Computed values

When the metal atom (of those within 4 Å) whose 1s level changes most at an O vacancy (charge +2) in a-InGaZnO$_{4}$ is calculated with HSE06 ΔSCF on r²SCAN geometries (remark: not checked against measurements; a learned potential made the glass; without the cell's charged background, about 0.2 eV higher per unit of positive charge; some sites include a lasting rearrangement of the glass), the In 3d BE shift vs. the defect-free film's In mean (average of the 9 sites with 4 O as bonded neighbors) is 0.59 eV, the In 3d BE shift vs. the defect-free film's In mean (average of the 15 sites with 5 O as bonded neighbors) is 0.38 eV, the ΔE$_{B}$(Zn 2p) relative to the Zn average in the defect-free film (mean of 36 sites where the atom is Zn) is 0.55 eV, the lowest Zn 2p binding energy shift among 36 Zn sites with respect to the Zn average in the defect-free film is -0.75 eV, the Zn 2p core-level shift (CLS) from the mean Zn 2p BE of the defect-free film, maximum across the 36 sites that are Zn is 1.28 eV and the Zn 2p BE shift vs. the defect-free film's Zn mean (average of the 13 sites with 3 O as bonded neighbors) is 0.83 eV.
We ran rev-vdW-DF2 on an ordered monolayer of the thiol C11H25NS (R-SH → RS* + ½ H2, R = 11-aminoundecyl) on bare Rh(111) (remark: not checked against measurements; a small difference, which magnifies errors) and found that its reaction energy per additional molecule as coverage goes from 4.02 to 4.60 nm⁻² (negative if favourable) is -2.1 eV and its reaction energy per additional molecule as coverage goes from 4.60 to 5.36 nm⁻² (negative if favourable) is -2.3 eV.
When the recoil ejection of H from the surface of H-terminated Si(110) (one H per surface Si) after addition of 1.6 HF per nm² (H bonded to 1 surface Si atom and 0.71 Å lower than the highest atom, initial velocity along the outward normal, 1.25 nm² supercell, T = 0 K) is calculated with r2SCAN (remark: Bader's method divides the host's own bonds unreliably), the mean Bader charge on the bonded Si neighbors before the kick is 2.10 e.
When the reaction AlH3(N(CH3)3)* → AlH3* + N(CH3)3* on Al-terminated RuAl(100) precovered with 3.1 (Cp) per nm² (supercell area of 1.61 nm²) is calculated with harmonic transition-state theory on r²SCAN+rVV10//rev-vdW-DF2 (remark: the same calculation in rev-vdW-DF2 missed its lab check on clean surfaces' barriers; no saddle, and the path may rise further; may be too fast, as any rise to the separated fragments isn't counted), the log₁₀ of the forward rate constant k$_{f}$ (s⁻¹) at 200 °C is 4.7, the log₁₀ of the forward rate constant k$_{f}$ (s⁻¹) at 300 °C is 6.4, the log₁₀ of the forward rate constant k$_{f}$ (s⁻¹) at 400 °C is 7.6 and the log10 of the reactive sticking coefficient at 300 °C, neglecting site blocking by the layer is -1.0.
We ran ωB97X-D3(BJ) on the gas-phase protolysis NiCp(NO) + N2H4 → Ni(NH2NH)(NO) + CpH (remark: spin-contaminated) and found that its S(products) − S(reactants) at 298 K and 1 bar is 39.7 J/(mol K) and its ΔZPE of reaction is -7.8 kJ/mol.
When the Zr-Cu pair (Zr$_{Si}$–Cu$_{i}$) in low quartz (silicon(IV) oxide) (charge 0, spin 1/2, about C1 symmetry, nucleus: Zr with 4 O at 1.93 to 2.00 Å and 1 Cu at 2.61 Å, part of the defect, 2.61 Å from the atom with the most spin) is calculated with DD-PBE0 on HSE06 geometries (remark: not checked against measurements; this charge is never the stable one), the quadrupolar coupling constant of ⁹¹Zr is 32.7 MHz.
When the aqueous equilibrium [Ta(C6H4O2)2(OH)(H2O)2] ⇌ [Ta(C6H4O2)2(OH)2]⁻ + H2O + H⁺ (ligand, in any protonation state: catecholate) is calculated with PBE0-D3(BJ)/SMD//B3LYP-D4 with no outer waters and a literature proton hydration energy (remark: the same calculation in ωB97M-V/SMD missed its lab check; the method's mean absolute error on like measurements is 4.1 log units), the −log₁₀ K$_{a}$ (T = 25 °C) is -3.0.
We ran PBEsol ΔSCF on r²SCAN geometries on the P-Li pair (P$_{N}$–Li$_{i}$) in wurtzite gallium mononitride [P6$_{3}$mc] (charge +1, atom: P with 4 Ga at 2.21 to 2.23 Å and 1 Li at 2.54 Å, part of the defect) (remark: such values missed their lab check, which had only other elements) and found that its ΔE$_{B}$(P 2p) relative to P_Ga (q = +2) is -5.21 eV.
When the S-Zr pair (S$_{O}$–Zr$_{Hf}$) in monoclinic hafnium(IV) oxide [P2$_{1}$/c] (most favourable atomic arrangement for each defect charge) is calculated with HSE06 (remark: not checked against measurements), the ΔE$_{f}$ (q = 0) at a hydrostatic volume change ΔV/V$_{0}$ = -1.5% is 77 meV, the ΔE$_{f}$ (q = 0) at a hydrostatic volume change ΔV/V$_{0}$ = +1.5% is -104 meV, the strain-induced shift in formation energy under -2% in-plane biaxial strain on (001), charge state q = 0 is 619 meV, the strain-induced shift in formation energy under +2% in-plane biaxial strain on (001), charge state q = 0 is -560 meV, the ΔE$_{f}$ (q = 0) at -1% strain under uniaxial stress along [100] is 10 meV and the ΔE$_{f}$ (q = 0) at +1% strain under uniaxial stress along [100] is -19 meV.
We ran r²SCAN+rVV10 on a substrate-free ZrO$_{2}$ film 4 cation layers thick, cut parallel to the (001) plane of the tetragonal P42/nmc crystal (indexed with a = 3.6 Å, b = 3.6 Å, c = 5.2 Å, coverage of 2 H$_{2}$O per 26 Å² on each surface) (remark: this method missed its lab check; it may have no barrier to the lower form; only metastable) and found that its surface energy (mean of both faces, relative to the crystal and free H2O at 0 K) is 0.06 J/m2 and its average adsorption energy E$_{ads}$ per H$_{2}$O molecule, referenced to the clean slab (negative if favourable) is -1.263 eV.
We ran HSE06 on N on P's site next to a vacancy of Ga in zinc-blende GaP [F-43m] (charge -2, spin 1/2, about C1 symmetry, nucleus: P with 3 Ga at 2.34 to 2.37 Å, with the most spin) and found that its Voronoi atomic spin population ρ is 0.411 electrons, its s-projected spin magnetization within the atom's PAW sphere is 0.030 electrons, its N$_{p}$↑ − N$_{p}$↓ in the atom's PAW sphere is 0.218 electrons and its N$_{d}$↑ − N$_{d}$↓ in the atom's PAW sphere is -0.001 electrons.
We ran r²SCAN with HSE06 band edges + a polaron self-interaction correction on a substitutional P impurity at the Se site in ordered Mg$_{0.25}$Zn$_{0.75}$Se [P-43m] (ordered alloy, under the most favorable growth conditions for the defect, Δμ_P = -0.4 eV and Δμ_Se = -1.5 eV relative to the elemental phases) (remark: not checked against measurements) and found that its defect formation energy at the valence band maximum (q = 0) is 1.18 eV.
We ran r²SCAN+rVV10//rev-vdW-DF2 on NH$_{3}$ on the (0001) face of ruthenium precovered by N,N′-dimethylacetamidinate at 1.9 per nm² (1.59 nm² cell, Me-amd: N,N'-dimethylacetamidinate) (remark: the same calculation in rev-vdW-DF2 missed its lab check on clean surfaces; the clean surface's cell may differ in width) and found that its ΔΔE_ads vs. clean surface (positive = weaker binding) is 0.27 eV.
We ran ωB97M-V/SMD//B3LYP-D4 with no outer waters on the aqueous species TeO(C$_{3}$H$_{2}$O$_{4}$)(OH)$_{4}$²⁻ (octahedral, singlet, ligand bound by 1 carboxyl O; ligand, in any protonation state: malonate) and found that its E(HOMO) is -9.704 eV, its LUMO eigenvalue (state may have diffuse character) is -0.193 eV, its solvation energy ΔE$_{solv}$ in implicit solvent is -794.0 kJ/mol and its dipole moment μ about the centre of mass is 11.91 D.
We ran LAK on r²SCAN+rVV10 geometries on 2H-WS2 (P63/mmc) with C on 2.08% of the S sites (7.7×10²⁰ cm⁻³) (bulk layered crystal, periodic array of neutral dopants, at the undoped r2SCAN+rVV10 lattice, no spin-orbit coupling) (remark: not checked against measurements) and found that its energy of the conduction-band valley at fractional position 0.25 along the K→H line relative to the conduction-band minimum, undoped host is 0.164 eV and its change on doping in the energy of the conduction valley at 0.25 of the way from K to H relative to the band edge is -0.083 eV.
We ran r2SCAN on Ga interstitial in a-Ta$_{4}$N (geometry-optimized from the largest cavities, site average) (remark: a learned potential made the glass) and found that its Bader partial charge of gallium at rest, not at the saddle point is -0.93 e, its Bader volume of Ga at rest is 16.5 Å³, its magnetic moment of Ga at rest is 0 μB and its nearest-neighbor distance of Ga in the relaxed structure is 2.55 Å.